Relaxed structures from a DFT study of these cases:
- C on O's site with added H near the interface of amorphous SiO2 on amorphous InGaZnO4 (model 2)
- C on O's site near the interface of amorphous SiO2 on amorphous InGaZnO4 (model 2)

They can include metastable forms and reference structures, such as a clean host or a free molecule. Learned potentials proposed many of the starting structures, and made any amorphous part.

A periodic cell (CGa20HIn20O149Si35Zn20, charge +7), relaxed in r2SCAN:
246
Lattice="11 0 0 0 11 0 0 0 26.7144" pbc="T T T"
O 6.915 1.291 0.046
O 1.264 6.897 0.047
Zn 10.725 3.385 0.467
O 7.208 3.781 0.585
O 6.562 6.781 0.647
Zn 5.705 0.005 0.717
O 9.489 10.529 0.775
O 6.58 9.33 0.855
Zn 2.846 7.685 0.971
Ga 2.495 10.5 0.994
O 9.909 7.925 1.453
Zn 2.474 2.482 1.565
Zn 10.995 6.301 1.575
O 3.84 6.303 1.719
O 4.136 0.028 1.775
O 1.117 4.12 1.822
O 1.573 9.056 1.755
O 9.114 5.394 1.943
O 9.798 2.454 1.979
Zn 10.38 0.585 2.143
O 1.444 0.841 2.072
In 8.368 9.235 2.089
In 5.673 6.629 2.547
In 8.013 3.45 2.567
O 3.502 3.234 2.965
In 2.778 5.187 3.089
O 1.087 6.638 3.32
O 7.41 7.716 3.292
O 6.714 2.079 3.442
Ga 4.559 10.193 3.423
In 0.208 3.248 3.472
Ga 8.528 6.189 3.529
Ga 1.623 8.443 3.53
O 8.995 10.765 3.454
O 6.878 5.108 3.592
O 6.368 10.189 3.749
O 3.523 8.67 3.769
Zn 1.893 0.43 3.937
Zn 4.86 2.33 3.914
O 9.466 4.074 4.217
O 3.794 0.555 4.446
Ga 7.391 0.65 4.387
O 4.464 6.168 4.417
O 0.895 9.761 4.603
O 0.539 1.63 4.69
O 1.706 4.421 4.94
O 9.414 6.733 5.065
Zn 6.94 8.661 5.059
Zn 9.962 10.574 5.151
Ga 5.898 5.186 5.288
In 0.403 6.08 5.438
Ga 3.801 7.634 5.499
O 4.834 3.603 5.633
O 8.689 1.18 5.671
O 1.861 7.591 5.755
In 9.133 3.174 6.029
Ga 2.993 3.587 6.026
O 6.759 6.763 6.02
O 5.102 8.964 5.987
O 6.19 0.93 6.191
O 8.427 9.47 6.168
O 7.392 4.314 6.406
In 4.32 0.007 6.452
Ga 0.92 1.336 6.487
O 2.682 1.8 6.622
Ga 8.417 6.006 6.585
Ga 1.172 9.214 6.597
O 0.089 10.758 6.845
O 10.105 5.036 6.921
Zn 6.236 2.765 7.079
O 4.211 6.613 7.117
Zn 7.777 0.213 7.272
O 10.59 2.36 7.339
O 2.769 9.8 7.315
Zn 5.788 7.741 7.489
H 10.09 1.606 7.693
Ga 9.161 8.759 7.703
O 2.784 4.085 7.786
O 10.968 8.336 7.878
O 8.369 7.093 8.15
Ga 3.188 5.799 8.337
O 7.645 1.88 8.446
O 4.449 0.668 8.549
Zn 3.509 2.464 8.561
Zn 0.069 4.866 8.601
O 1.451 6.181 8.609
O 5.411 3.301 8.886
O 8.324 9.924 8.891
O 5.443 8.636 9.12
In 3.637 9.701 9.211
O 1.041 1.998 9.538
Ga 0.681 7.594 9.545
O 7.67 4.723 9.632
C 10.815 2.161 9.79
Ga 8.364 2.945 9.769
O 10.265 3.372 9.759
Ga 8.632 6.293 9.821
In 5.865 1.435 9.907
O 9.972 1.254 10.036
O 4.031 5.561 10.042
Ga 5.789 4.659 10.075
O 10.42 6.106 10.128
O 2.543 8.069 10.191
Zn 9.682 10.355 10.229
In 6.822 9.088 10.583
O 3.624 2.637 10.714
O 10.952 8.941 10.739
O 2.837 10.843 10.731
Ga 2.179 1.544 11.043
O 7.439 2.341 11.243
O 7.925 7.299 11.178
O 5.958 10.894 11.238
Ga 3.05 4.311 11.293
Ga 3.669 7.257 11.508
O 1.372 3.696 11.742
O 8.492 9.921 11.762
O 5.863 4.875 11.88
In 1.546 9.778 11.912
Zn 0.012 5.022 12.02
O 5.316 8.067 12.09
O 0.931 0.934 12.211
O 3.171 5.687 12.504
In 9.588 8.267 12.488
In 7.409 0.54 12.669
Zn 6.981 3.561 12.816
O 10.834 6.679 12.836
In 6.729 6.556 12.912
O 2.786 8.275 12.857
In 0.703 2.353 13.643
O 8.055 4.994 13.595
O 6.174 2.084 13.666
O 10.336 3.845 13.674
O 0.37 9.242 13.669
In 4.334 9.467 13.687
O 9.098 0.968 13.77
Zn 1.226 7.349 13.842
O 8.149 7.779 13.966
O 2.597 10.657 13.99
O 5.852 10.699 14.273
O 2.426 3.314 14.542
In 3.449 5.314 14.506
O 5.296 6.46 14.55
Si 9.15 4.402 14.672
Si 1.255 10.173 14.733
O 0.272 0.445 15.044
Si 5.718 1.205 14.954
Si 9.587 0.271 15.125
O 9.009 9.774 15.282
O 4.221 1.551 15.448
O 8.31 3.262 15.441
O 2.181 6.731 15.406
Si 8.223 8.382 15.49
O 4.103 8.445 15.744
O 9.826 5.329 15.813
Si 3.211 2.715 15.865
Si 5.398 7.399 15.905
O 6.651 8.378 15.941
O 1.572 9.243 16.018
O 6.686 1.393 16.22
O 4.073 4.135 16.212
Si 2.585 8.03 16.349
O 9.266 1.052 16.473
Si 8.088 2.131 16.581
O 8.989 7.566 16.621
O 2.204 2.273 16.991
O 5.146 6.389 17.115
Si 9.429 6.119 17.199
Si 4.745 4.883 17.574
O 2.699 7.712 17.874
O 6.011 4.033 17.978
O 8.218 5.383 17.976
O 8.198 2.73 18.052
O 10.638 6.333 18.232
O 0.395 0.883 18.286
Si 1.658 1.894 18.483
Si 7.513 4.07 18.615
O 3.594 4.911 18.662
O 1.2 3.262 19.193
O 2.835 1.142 19.314
O 9.844 9.792 19.3
Si 2.625 8.007 19.486
Si 10.713 0.151 19.57
O 3.072 9.521 19.733
Si 10.873 6.637 19.828
O 1.141 7.627 19.949
O 7.488 3.992 20.207
Si 3.733 5.414 20.226
O 3.636 7.017 20.235
O 9.741 1.178 20.377
Si 2.567 10.92 20.369
O 9.666 7.463 20.519
Si 1.152 3.99 20.639
O 0.08 5.206 20.571
Si 9.254 9.021 20.641
O 0.97 10.825 20.562
O 5.194 5.077 20.718
O 2.582 4.646 21.032
O 7.655 9.053 20.952
Si 6.481 4.429 21.396
O 0.868 2.829 21.734
O 3.27 0.203 21.788
Si 9.265 0.61 21.822
O 9.777 10.023 21.867
O 7.653 0.528 21.956
O 5.511 9.884 22.138
Si 7.108 9.994 22.171
O 5.953 3.158 22.254
O 7.207 5.556 22.261
Si 4.35 10.716 22.87
O 9.908 1.536 22.987
Si 0.362 2.236 23.127
O 9.48 4.91 23.429
O 8.828 7.368 23.404
Si 8.169 5.885 23.489
O 5.041 0.991 23.606
Si 5.378 2.566 23.614
O 7.642 9.646 23.691
O 1.285 1.154 23.958
O 3.681 9.777 24.024
O 3.964 3.256 24.131
O 0.42 3.437 24.221
O 0.818 5.978 24.344
Si 8.745 8.664 24.351
Si 10.676 4.833 24.471
O 6.49 2.88 24.777
O 10.142 9.306 24.812
O 7.379 5.658 24.863
O 3.07 7.292 24.89
Si 3.92 8.657 25.14
O 5.492 8.276 25.296
Si 1.982 6.224 25.424
Si 1.09 1.179 25.556
Si 3.425 3.387 25.63
O 8.098 8.151 25.811
O 2.719 4.819 25.875
O 10.644 1.723 26.11
O 10.145 4.842 26.053
O 2.301 2.235 26.2
O 1.363 10.73 26.244
Zn 8.851 0.917 26.361
Si 6.308 2.792 26.368
Si 6.605 8.132 26.435
O 3.531 9.195 26.639
O 4.684 3.014 26.659
In 8.212 5.597 26.676
In 10.874 9.044 26.684

A periodic cell (CGa20HIn20O149Si35Zn20, charge +7), relaxed in r2SCAN:
246
Lattice="11 0 0 0 11 0 0 0 26.7144" pbc="T T T"
In 10.833 9.062 -0.002
O 6.884 1.303 0.061
O 1.228 6.9 0.062
Zn 10.721 3.401 0.498
O 7.188 3.783 0.622
O 6.535 6.781 0.645
Zn 5.67 0.007 0.705
O 6.552 9.338 0.846
O 9.456 10.553 0.79
Zn 2.816 7.69 0.972
Ga 2.469 10.507 1.004
O 9.864 7.964 1.5
Zn 2.462 2.466 1.591
Zn 10.946 6.333 1.583
O 3.79 6.29 1.717
O 4.111 0.037 1.777
O 1.545 9.059 1.758
O 1.111 4.076 1.857
O 9.097 5.406 1.94
O 9.778 2.454 1.985
O 1.426 0.83 2.102
In 8.315 9.283 2.113
Zn 10.369 0.588 2.163
In 5.616 6.625 2.537
In 8.019 3.456 2.617
O 3.494 3.22 2.99
In 2.741 5.167 3.095
O 1.057 6.641 3.303
O 7.324 7.739 3.265
Ga 4.544 10.189 3.415
O 6.705 2.09 3.476
In 0.198 3.198 3.516
Ga 8.468 6.245 3.478
Ga 1.607 8.441 3.529
O 8.974 10.798 3.475
O 6.847 5.114 3.571
O 6.353 10.213 3.739
O 3.507 8.663 3.764
Zn 4.851 2.309 3.922
Zn 1.884 0.419 3.977
O 9.473 4.051 4.254
Ga 7.383 0.665 4.426
O 4.421 6.146 4.431
O 3.784 0.54 4.455
O 0.872 9.739 4.621
O 0.505 1.556 4.724
O 1.679 4.411 4.933
O 9.34 6.776 5.001
Zn 6.885 8.665 5.036
Zn 9.981 10.646 5.158
Ga 5.878 5.149 5.262
In 0.323 6.099 5.365
Ga 3.763 7.613 5.514
O 8.696 1.206 5.713
O 4.807 3.592 5.66
O 1.831 7.561 5.753
Ga 2.953 3.549 6.009
O 6.711 6.722 5.989
O 5.079 8.935 5.99
In 9.235 3.175 6.119
O 8.372 9.483 6.108
O 6.175 0.912 6.201
O 7.406 4.27 6.395
Ga 8.384 5.99 6.538
In 4.298 10.981 6.457
Ga 0.852 1.373 6.584
O 2.688 1.761 6.646
Ga 1.137 9.206 6.573
O 10.088 5.202 6.91
O 0.071 10.75 6.899
Zn 6.237 2.753 7.058
O 4.143 6.637 7.178
Zn 7.817 0.232 7.266
O 10.899 2.743 7.262
O 2.749 9.733 7.305
Zn 5.796 7.688 7.476
Ga 9.067 8.718 7.61
O 10.861 8.217 7.748
O 2.689 4.077 7.778
O 8.245 7.087 8.127
Zn 0.434 4.393 8.163
Ga 3.138 5.794 8.381
O 7.584 1.824 8.49
Zn 3.475 2.413 8.528
O 4.403 0.577 8.583
O 1.384 5.993 8.786
O 8.292 9.894 8.833
O 5.328 3.218 8.892
O 5.473 8.59 9.108
In 3.644 9.596 9.176
Ga 0.33 7.342 9.38
O 0.973 1.972 9.556
O 7.553 4.677 9.564
O 10.168 3.271 9.718
C 10.734 2.099 9.824
Ga 8.295 2.945 9.756
Ga 8.504 6.232 9.767
In 5.869 1.35 9.865
Ga 5.718 4.577 10.088
O 3.985 5.455 10.063
Zn 9.684 10.26 10.098
O 10.242 6.003 10.181
O 9.998 1.162 10.258
O 2.709 7.974 10.277
O 10.904 8.78 10.571
In 6.828 9.065 10.566
O 3.5 2.551 10.731
O 2.633 10.703 10.661
Ga 2.112 1.392 10.973
O 7.394 2.328 11.244
O 7.904 7.277 11.165
Ga 2.962 4.236 11.307
O 5.93 10.85 11.257
Ga 3.781 7.123 11.572
In 1.636 9.27 11.701
O 8.519 9.907 11.698
O 1.281 3.716 11.822
O 5.901 4.886 11.874
Zn 10.898 5.061 11.891
H 10.913 1.003 11.982
O 5.364 8.051 12.118
O 0.833 1.018 12.303
In 9.586 8.241 12.428
O 3.26 5.561 12.537
In 7.42 0.523 12.639
Zn 6.971 3.556 12.824
O 10.894 6.704 12.807
In 6.776 6.563 12.922
O 2.867 8.103 12.982
O 0.424 9.278 13.472
O 8.047 5.006 13.613
In 4.38 9.463 13.639
O 9.149 0.925 13.688
O 6.22 2.064 13.697
In 0.817 2.571 13.727
O 10.289 3.863 13.681
O 2.673 10.703 13.782
Zn 1.198 7.283 13.955
O 8.207 7.802 13.971
O 5.904 10.672 14.272
In 3.553 5.345 14.544
Si 1.331 10.209 14.516
O 2.55 3.327 14.579
O 5.378 6.481 14.58
Si 9.131 4.42 14.698
O 0.358 0.459 14.944
Si 5.784 1.166 14.976
Si 9.676 0.287 15.063
O 9.109 9.79 15.295
O 4.293 1.521 15.505
O 8.266 3.299 15.465
O 2.239 6.705 15.466
Si 8.294 8.408 15.495
O 4.169 8.467 15.736
O 9.85 5.327 15.831
O 1.643 9.244 15.792
Si 3.317 2.716 15.914
Si 5.468 7.436 15.926
O 6.724 8.412 15.959
O 6.776 1.32 16.231
O 4.184 4.135 16.22
Si 2.638 8.079 16.307
O 9.386 1.133 16.382
Si 8.143 2.126 16.578
O 9.037 7.568 16.627
O 2.269 2.312 17.017
O 5.199 6.422 17.134
Si 9.476 6.127 17.223
Si 4.821 4.905 17.587
O 2.686 7.868 17.852
O 6.08 4.049 17.992
O 8.295 5.369 18.023
O 8.249 2.706 18.059
O 10.695 6.361 18.239
O 0.436 0.915 18.292
Si 1.698 1.926 18.502
Si 7.578 4.05 18.641
O 3.637 4.918 18.639
O 1.228 3.293 19.205
O 2.87 1.176 19.34
O 9.877 9.825 19.298
Si 2.66 8.058 19.482
Si 10.744 0.185 19.575
Si 10.914 6.667 19.84
O 3.113 9.558 19.79
O 1.192 7.644 19.968
O 7.516 3.953 20.233
Si 3.769 5.439 20.199
O 3.696 7.044 20.162
O 9.762 1.21 20.37
Si 2.595 10.96 20.402
O 9.703 7.499 20.515
O 0.101 5.234 20.585
Si 9.28 9.055 20.64
O 0.996 10.863 20.574
Si 1.181 4.025 20.651
O 5.227 5.081 20.689
O 7.679 9.083 20.947
O 2.611 4.699 21.017
Si 6.492 4.423 21.401
O 3.289 0.254 21.822
Si 9.282 0.643 21.816
O 0.911 2.865 21.751
O 9.8 10.058 21.864
O 7.67 0.553 21.952
O 5.526 9.916 22.142
Si 7.125 10.019 22.169
O 5.938 3.176 22.276
O 7.212 5.563 22.253
Si 4.368 10.738 22.894
O 9.921 1.576 22.973
Si 0.379 2.263 23.134
O 9.465 4.909 23.442
O 8.82 7.374 23.405
Si 8.16 5.892 23.493
O 5.061 1.003 23.644
Si 5.371 2.586 23.642
O 7.657 9.663 23.686
O 1.28 1.169 23.972
O 3.685 9.785 24.027
O 3.946 3.26 24.15
O 0.425 3.458 24.232
O 0.788 5.997 24.356
Si 8.741 8.666 24.359
Si 10.659 4.84 24.487
O 6.475 2.915 24.807
O 10.145 9.29 24.823
O 7.359 5.671 24.86
O 3.039 7.306 24.904
Si 3.903 8.663 25.147
O 5.473 8.274 25.297
Si 1.952 6.236 25.438
Si 1.07 1.194 25.57
Si 3.401 3.399 25.648
O 8.081 8.158 25.812
O 2.69 4.83 25.881
O 10.626 1.746 26.117
O 10.122 4.842 26.066
O 2.284 2.241 26.218
O 1.335 10.744 26.259
Zn 8.829 0.969 26.406
Si 6.283 2.807 26.399
Si 6.589 8.133 26.435
O 3.513 9.203 26.647
O 4.659 3.034 26.681
In 8.177 5.58 26.679

A periodic cell (CGa20HIn20O149Si35Zn20, charge +7), relaxed in r2SCAN:
246
Lattice="11 0 0 0 11 0 0 0 26.7144" pbc="T T T"
In 10.83 9.079 0.003
O 6.895 1.297 0.077
O 1.227 6.885 0.057
Zn 10.737 3.412 0.489
O 7.202 3.779 0.613
O 6.542 6.77 0.647
Zn 5.678 10.997 0.702
O 6.566 9.331 0.845
O 9.463 10.568 0.8
Zn 2.81 7.686 0.971
Ga 2.482 10.506 1.013
O 9.875 7.986 1.517
Zn 2.482 2.473 1.579
Zn 10.956 6.354 1.583
O 3.809 6.301 1.708
O 4.128 0.034 1.783
O 1.135 4.085 1.842
O 1.553 9.061 1.759
O 9.114 5.42 1.923
O 9.796 2.464 1.979
O 1.448 0.84 2.104
In 8.322 9.305 2.127
Zn 10.392 0.598 2.172
In 5.632 6.645 2.542
In 8.041 3.475 2.614
O 3.511 3.226 2.983
In 2.766 5.176 3.082
O 1.084 6.661 3.297
O 7.341 7.76 3.275
Ga 4.58 10.203 3.429
O 6.736 2.108 3.483
In 0.22 3.219 3.501
Ga 8.493 6.269 3.462
Ga 1.624 8.469 3.538
O 9.004 10.81 3.49
O 6.878 5.138 3.572
O 6.395 10.228 3.746
O 3.53 8.68 3.758
Zn 4.88 2.329 3.91
Zn 1.92 0.451 3.986
O 9.499 4.07 4.244
Ga 7.416 0.688 4.437
O 4.457 6.169 4.418
O 3.826 0.559 4.46
O 0.906 9.78 4.622
O 0.542 1.602 4.725
O 1.716 4.441 4.931
O 9.368 6.809 4.984
Zn 6.946 8.691 5.069
Zn 10.016 10.654 5.167
Ga 5.914 5.187 5.268
In 0.355 6.129 5.339
Ga 3.787 7.643 5.489
O 4.85 3.616 5.64
O 8.735 1.232 5.715
O 1.842 7.609 5.748
Ga 3.001 3.575 5.99
O 6.739 6.766 6.019
O 5.103 8.973 5.976
In 9.268 3.202 6.117
O 6.224 0.918 6.217
O 8.447 9.492 6.176
O 7.439 4.311 6.388
In 4.335 0.011 6.472
Ga 8.42 6.035 6.532
Ga 0.886 1.411 6.579
O 2.722 1.791 6.622
Ga 1.171 9.243 6.614
O 10.117 5.213 6.867
O 0.105 10.792 6.886
Zn 6.297 2.769 7.028
O 4.163 6.656 7.126
Zn 7.89 0.244 7.288
O 10.919 2.755 7.308
O 2.783 9.791 7.329
Zn 5.775 7.745 7.481
Ga 9.172 8.747 7.695
O 2.748 4.096 7.769
O 10.984 8.35 7.929
Zn 0.506 4.441 8.066
O 8.35 7.099 8.135
Ga 3.151 5.842 8.347
O 7.661 1.869 8.467
Zn 3.532 2.446 8.501
O 4.424 0.643 8.604
O 1.385 6.026 8.696
O 5.412 3.264 8.843
O 8.323 9.887 8.909
O 5.435 8.634 9.118
In 3.615 9.656 9.222
O 1.155 1.977 9.624
O 7.736 4.685 9.607
Ga 0.643 7.496 9.558
Ga 8.471 2.913 9.746
C 10.887 2.074 9.777
O 10.348 3.288 9.823
Ga 8.657 6.284 9.774
O 10.076 1.134 9.913
In 5.948 1.409 9.851
Ga 5.872 4.651 9.966
O 4.139 5.563 9.959
O 2.551 7.965 10.132
Zn 9.726 10.275 10.189
O 10.367 6.246 10.348
H 1.115 3.79 10.53
In 6.834 9.097 10.548
O 3.687 2.634 10.802
O 10.988 8.914 10.8
O 2.908 10.727 10.865
Ga 2.347 1.447 11.095
O 7.833 7.261 11.136
O 7.559 2.314 11.234
O 6.03 10.911 11.23
Ga 3.334 4.381 11.255
O 1.448 4.146 11.362
Ga 3.608 7.311 11.545
O 5.811 4.793 11.803
O 8.533 9.9 11.762
Zn 10.915 5.179 12.002
In 1.464 9.817 12.012
O 5.255 8.089 12.118
O 1.01 1.048 12.247
In 9.525 8.172 12.424
O 3.237 5.691 12.52
In 7.514 0.543 12.641
Zn 6.998 3.539 12.733
In 6.644 6.525 12.867
O 2.705 8.279 12.892
O 10.713 6.668 13.101
O 6.271 2.036 13.619
O 10.346 3.875 13.58
O 8.024 4.988 13.554
In 4.317 9.461 13.695
O 9.279 0.962 13.773
In 0.455 2.191 13.822
O 0.345 9.285 13.775
O 8.048 7.77 13.916
Zn 1.159 7.401 13.953
O 2.588 10.652 14.072
O 5.844 10.682 14.281
O 2.284 3.286 14.532
In 3.371 5.303 14.527
O 5.263 6.409 14.544
Si 9.147 4.407 14.605
Si 1.272 10.153 14.841
Si 5.718 1.205 14.903
Si 9.582 0.213 15.175
O 0.278 0.412 15.205
O 8.914 9.763 15.228
O 4.207 1.604 15.308
O 8.383 3.189 15.341
Si 8.175 8.342 15.441
O 2.149 6.716 15.467
O 4.092 8.41 15.746
Si 3.144 2.685 15.81
O 9.802 5.283 15.795
Si 5.374 7.346 15.897
O 6.633 8.312 15.967
O 1.584 9.221 16.117
O 6.636 1.454 16.199
O 3.983 4.107 16.205
Si 2.601 7.999 16.408
O 9.184 0.992 16.497
Si 8.066 2.142 16.542
O 9.023 7.555 16.535
O 2.205 2.161 16.963
O 5.09 6.341 17.102
Si 9.398 6.108 17.161
Si 4.685 4.84 17.567
O 8.139 5.425 17.918
O 2.748 7.678 17.926
O 8.205 2.791 17.985
O 5.967 4.002 17.951
O 10.59 6.3 18.215
O 0.38 0.817 18.283
Si 1.653 1.821 18.468
Si 7.474 4.095 18.576
O 3.556 4.88 18.674
O 1.201 3.2 19.163
O 2.826 1.074 19.306
O 9.832 9.738 19.31
Si 2.616 7.959 19.536
Si 10.698 0.099 19.579
Si 10.845 6.589 19.814
O 3.064 9.467 19.804
O 1.113 7.578 19.933
O 7.471 3.999 20.168
Si 3.705 5.355 20.247
O 3.6 6.957 20.301
O 9.722 1.131 20.371
Si 2.554 10.882 20.396
O 0.063 5.146 20.53
O 9.645 7.412 20.523
Si 1.129 3.925 20.614
O 0.956 10.788 20.573
O 5.168 5.011 20.72
Si 9.236 8.972 20.654
O 2.555 4.571 21.036
O 7.637 9.011 20.966
Si 6.483 4.411 21.387
O 0.832 2.765 21.704
O 3.258 0.203 21.805
Si 9.25 0.571 21.823
O 7.638 0.492 21.949
O 9.762 9.982 21.872
O 5.492 9.868 22.148
O 7.206 5.561 22.227
Si 7.09 9.962 22.179
O 5.995 3.144 22.273
Si 4.343 10.714 22.886
O 9.889 1.5 22.985
Si 0.342 2.207 23.12
O 9.464 4.9 23.409
O 8.822 7.358 23.403
Si 8.155 5.877 23.472
O 5.045 0.988 23.609
Si 5.392 2.563 23.63
O 7.626 9.623 23.699
O 1.267 1.14 23.966
O 3.67 9.781 24.041
O 3.976 3.258 24.136
O 0.409 3.432 24.183
O 0.794 5.971 24.344
Si 8.735 8.647 24.361
Si 10.657 4.819 24.456
O 6.49 2.872 24.805
O 7.354 5.642 24.837
O 10.131 9.286 24.827
O 3.036 7.301 24.909
Si 3.902 8.656 25.155
O 5.473 8.265 25.305
Si 1.951 6.223 25.432
Si 1.079 1.187 25.566
Si 3.418 3.392 25.631
O 8.085 8.122 25.815
O 2.698 4.819 25.867
O 10.116 4.82 26.033
O 10.64 1.751 26.115
O 2.3 2.233 26.197
O 1.341 10.742 26.267
Zn 8.842 0.986 26.416
Si 6.295 2.797 26.398
Si 6.592 8.122 26.44
O 4.671 3.031 26.673
In 8.182 5.576 26.656
O 3.519 9.201 26.654

A periodic cell (CGa20HIn20O149Si35Zn20, charge +7), relaxed in r2SCAN:
246
Lattice="11 0 0 0 11 0 0 0 26.7144" pbc="T T T"
In 10.78 9.117 0.007
O 6.861 1.338 0.078
O 1.192 6.948 0.081
Zn 10.748 3.462 0.501
O 7.188 3.814 0.617
Zn 5.638 0.028 0.67
O 6.538 6.802 0.653
O 6.538 9.37 0.842
O 9.419 10.621 0.788
Zn 2.768 7.736 1.024
Ga 2.448 10.532 1.061
Zn 2.507 2.489 1.603
Zn 10.936 6.437 1.619
O 9.848 8.062 1.555
O 3.795 6.35 1.72
O 4.106 0.09 1.784
O 1.155 4.092 1.857
O 9.119 5.471 1.922
O 1.547 9.106 1.869
O 9.795 2.518 1.986
Zn 10.37 0.648 2.141
In 8.278 9.385 2.136
O 1.423 0.881 2.161
In 5.631 6.674 2.542
In 8.047 3.533 2.624
O 3.538 3.268 2.985
In 2.759 5.205 3.081
O 1.068 6.684 3.307
O 7.33 7.818 3.274
Ga 8.504 6.349 3.448
Ga 4.585 10.261 3.42
O 6.753 2.174 3.513
In 0.222 3.242 3.503
O 8.989 10.89 3.482
O 6.904 5.192 3.573
Ga 1.621 8.49 3.649
O 6.4 10.286 3.737
O 3.533 8.755 3.805
Zn 4.895 2.39 3.942
Zn 1.921 0.508 4.033
O 9.52 4.094 4.266
O 4.487 6.213 4.408
O 3.824 0.6 4.468
Ga 7.412 0.751 4.472
O 0.53 1.646 4.782
O 0.84 9.838 4.758
O 1.75 4.475 4.95
O 9.394 6.856 4.967
Zn 6.962 8.745 5.065
Zn 9.995 10.704 5.152
Ga 5.943 5.229 5.271
In 0.371 6.124 5.371
Ga 3.844 7.678 5.49
O 4.889 3.671 5.646
O 1.877 7.647 5.65
O 8.777 1.244 5.77
Ga 3.065 3.699 6.046
O 6.769 6.82 6.002
O 5.152 9.01 5.999
In 9.259 3.245 6.139
O 6.246 0.965 6.178
O 8.49 9.543 6.178
O 7.442 4.349 6.401
In 4.364 0.039 6.46
Ga 8.426 6.078 6.514
Ga 0.961 1.695 6.593
O 2.784 1.884 6.605
Ga 1.217 9.223 6.606
O 10.093 5.282 6.867
O 0.261 -0.001 7.012
Zn 6.302 2.806 7.089
O 4.218 6.644 7.095
Zn 7.836 0.259 7.33
O 2.812 9.782 7.297
O 10.907 2.925 7.377
Zn 5.804 7.75 7.492
Ga 9.11 8.737 7.716
O 2.811 4.134 7.826
H 10.916 0.063 7.924
O 10.961 8.491 7.869
O 8.352 7.082 8.163
Zn 0.292 4.661 8.32
Ga 3.197 5.869 8.349
O 1.432 6.248 8.359
O 4.464 0.642 8.545
O 7.58 1.832 8.509
Zn 3.533 2.466 8.537
O 5.413 3.303 8.859
O 8.257 9.861 8.923
O 5.407 8.563 9.148
In 3.64 9.688 9.213
O 10.241 0.864 9.42
O 1.157 1.988 9.457
Ga 0.674 7.513 9.479
C 10.886 1.933 9.622
O 7.723 4.639 9.649
Ga 8.367 2.857 9.799
Ga 8.731 6.19 9.773
In 5.803 1.416 9.97
O 10.236 3.011 9.986
Ga 5.834 4.638 10.037
O 4.056 5.568 10.044
O 10.523 5.903 10.004
O 2.541 7.99 10.115
Zn 9.607 10.275 10.297
In 6.821 8.997 10.579
O 3.73 2.548 10.73
O 10.918 8.82 10.712
O 2.81 10.829 10.716
Ga 2.161 1.567 11.041
O 7.977 7.184 11.139
O 5.927 10.804 11.243
O 7.445 2.227 11.268
Ga 3.194 4.233 11.327
Ga 3.687 7.197 11.448
O 1.51 3.555 11.732
O 8.473 9.816 11.804
O 5.839 4.769 11.855
Zn 0.08 4.871 11.901
In 1.505 9.741 11.85
O 0.843 0.88 12.126
O 5.34 7.976 12.072
O 3.172 5.643 12.499
In 9.604 8.123 12.461
In 7.355 0.439 12.689
O 10.89 6.539 12.735
Zn 6.982 3.464 12.815
O 2.792 8.243 12.771
In 6.74 6.457 12.882
In 0.703 2.245 13.637
O 10.366 3.765 13.64
O 8.062 4.894 13.569
O 0.364 9.14 13.619
In 4.313 9.424 13.634
O 6.108 2.026 13.664
Zn 1.269 7.249 13.739
O 9.041 0.896 13.77
O 8.173 7.656 13.947
O 2.555 10.609 13.93
O 5.824 10.636 14.279
O 2.42 3.226 14.534
In 3.444 5.231 14.498
O 5.302 6.359 14.522
Si 9.176 4.318 14.641
Si 1.229 10.088 14.681
O 0.239 0.357 14.997
Si 5.685 1.145 14.961
Si 9.553 0.185 15.108
O 9.001 9.68 15.246
O 8.349 3.176 15.425
O 2.171 6.668 15.359
O 4.19 1.46 15.485
Si 8.221 8.287 15.461
O 4.096 8.369 15.685
O 9.83 5.26 15.788
Si 3.189 2.644 15.872
Si 5.389 7.321 15.859
O 6.644 8.298 15.887
O 1.568 9.18 15.97
O 6.673 1.345 16.207
O 4.059 4.062 16.205
Si 2.578 7.966 16.303
O 9.241 0.947 16.47
Si 8.088 2.057 16.57
O 8.972 7.487 16.61
O 2.164 2.236 16.994
O 5.13 6.326 17.082
Si 9.421 6.04 17.18
Si 4.734 4.824 17.56
O 2.692 7.677 17.835
O 8.182 2.655 18.043
O 5.996 3.971 17.968
O 8.211 5.299 17.952
O 10.614 6.271 18.229
O 0.359 0.859 18.293
Si 1.625 1.866 18.49
Si 7.499 3.998 18.605
O 3.581 4.867 18.645
O 1.172 3.237 19.197
O 2.803 1.114 19.318
O 9.797 9.776 19.311
Si 2.604 7.979 19.447
Si 10.683 0.124 19.578
O 3.051 9.493 19.707
Si 10.851 6.609 19.819
O 1.117 7.606 19.905
O 7.464 3.936 20.2
Si 3.72 5.386 20.203
O 3.61 6.988 20.201
O 9.732 1.161 20.395
Si 2.541 10.882 20.363
O 9.648 7.443 20.515
Si 1.14 3.968 20.643
O 0.074 5.191 20.583
O 0.945 10.776 20.554
O 5.188 5.066 20.688
Si 9.225 8.999 20.656
O 2.578 4.616 21.021
O 7.628 9.035 20.982
Si 6.467 4.419 21.383
O 0.863 2.807 21.742
O 3.236 0.167 21.786
Si 9.255 0.594 21.839
O 9.756 10.002 21.881
O 7.64 0.521 21.969
O 7.208 5.56 22.22
O 5.487 9.897 22.174
Si 7.085 9.992 22.191
O 5.922 3.184 22.281
Si 4.315 10.729 22.889
O 9.899 1.523 23.001
Si 0.349 2.236 23.143
O 9.456 4.918 23.421
O 8.803 7.375 23.402
Si 8.144 5.89 23.469
O 4.982 1.027 23.609
Si 5.332 2.599 23.639
O 7.616 9.649 23.713
O 1.263 1.165 24.002
O 3.648 9.809 24.061
O 3.923 3.298 24.162
O 0.407 3.46 24.21
O 0.774 6.01 24.367
Si 8.723 8.664 24.359
Si 10.648 4.846 24.468
O 6.439 2.907 24.809
O 7.338 5.664 24.834
O 10.123 9.297 24.822
O 3.013 7.332 24.938
Si 3.872 8.69 25.181
O 5.444 8.3 25.326
Si 1.921 6.266 25.463
Si 1.057 1.218 25.599
Si 3.381 3.434 25.66
O 8.072 8.147 25.82
O 2.654 4.856 25.909
O 10.102 4.851 26.043
O 10.618 1.79 26.136
O 2.279 2.26 26.233
O 1.298 10.775 26.323
Zn 8.806 1.044 26.403
Si 6.264 2.842 26.405
Si 6.578 8.154 26.445
O 4.643 3.081 26.695
In 8.171 5.604 26.651
O 3.479 9.236 26.68
